formula, space group, case, observed, method, remark, result
tetragonal CsCaAs, "P4/nmm, No. 129", -, -, DFT-PBEsol, -, static relative permittivity 12.5
In4Al2P3Sb3, P3m1, -, -, HISS, -, computed band gap 0.56 eV
MgZnTe2, R3m, -0.75% biaxial strain in the (0001) plane, -, DFT-r2SCAN, -, out-of-plane strain ε⊥ for the (0001) orientation 0.491 %
monoclinic InAl2NAs2, "Cm, No. 8", 4 GPa, -, DFT-PBEsol, -, lowest zone-centre optic mode frequency (negative when imaginary) 55.12 cm^-1
tetragonal WRh, "P4/mmm, No. 123", -, "WRh (phase not stated): band gap 0 eV (a metal, no gap)", PBEsol+DMFT, -, computed band gap 0.00 eV
monoclinic HfZr2S2Se2Te2, "Cm, No. 8", -, -, HSE06+D3(BJ), -, density of states within about 0.4 eV of the Fermi energy 0.134 states/eV per atom; excess enthalpy over a mechanical mixture of C2/m Hf3S2Se2Te2 and C2/m Zr3S2Se2Te2 -3.806 meV/atom
orthorhombic VMo2TaS8, "Pmm2, No. 25", applied [010]–[100] shear of +4.5%, -, HSE06+D3(BJ), -, density of states within about 0.4 eV of the Fermi energy 0.312 states/eV per atom; E_strained − E_unstrained 1.966 meV/atom; shear stress σs 0.745 GPa
MgCa2F6, P-31m, +1.5% uniaxial strain along [0001], -, DFT-r2SCAN, -, lowest zone-centre optic mode frequency (negative when imaginary) -70.49 cm^-1; average electronic part of the relative permittivity 2.070; static refractive index n(0) averaged over directions 1.439; optical anisotropy Δn (ne − no) -0.038
tetragonal TaCu2Al3, "P4/mmm, No. 123", constrained to the TaCu2Zn3 lattice, -, DFT-r2SCAN, -, density of states within about 0.2 eV of the Fermi energy 0.322 states/eV per atom; intraband plasma frequency ωp (isotropic average) 5.045 eV; intraband plasma frequency ωp (E ∥ ab) 5.340 eV; unscreened plasma frequency along c 4.397 eV; ρ0λ averaged over transport directions 13.64 10⁻¹⁶ Ω m²; basal-plane ρλ 12.21 10⁻¹⁶ Ω m²
ZnCd5Se2Te4, P3m1, -, -, DFT-r2SCAN, -, calculated density 5.613 g/cm3; average distance from each atom to its closest neighbor 2.713 angstrom; length of lattice vector a 4.478 angstrom; lattice parameter c 22.07 angstrom; mean Zn-site bond distance (CN = 4) 2.696 angstrom
monoclinic ZnN6, "P21/c, No. 14", under biaxial strain of +1% in the (001) plane, -, rVV10, without LO-TO splitting, top zone-centre optical mode 2174 cm^-1
orthorhombic Ca4Zn4Si3Ge, "Imm2, No. 44", -, -, PET-OMat-S (machine-learned potential), -, isotropic shear modulus μ (Hill approximation) 34.53 GPa; E_VRH 82.33 GPa; Γ-point frequency of the computational cell's topmost phonon branch 312.1 cm^-1; excess enthalpy over a mechanical mixture of P63/mmc CaZnSi and P63/mmc CaZnGe 0.610 meV/atom; isotropic Poisson ratio (VRH) 0.192; vL (polycrystal) 4.912 km/s
trigonal Hf2Sn3S10, "P-3m1, No. 164", applied [11-20]–[0001] shear of +1.8%, -, DD-r²SCANH+SOC, -, computed lowest direct bandgap 2.788 eV
monoclinic Ag2Ga2S3Te, "C2, No. 5", under biaxial strain of +0.75% in the (010) plane, -, revPBE0, -, computed band gap 2.60 eV
rhombohedral Ga5N3As2, "R3m, No. 160", -, -, AM05, doubtful: it includes the strain energy of another functional's geometry, E_f -0.21 eV per atom
cubic MgSc2Al, "Fm-3m, No. 225", -, -, DFT-HSE06, -, density of states within about 0.2 eV of the Fermi energy 0.420 states/eV per atom; Fermi-surface average of vF 5.145 10⁵ m/s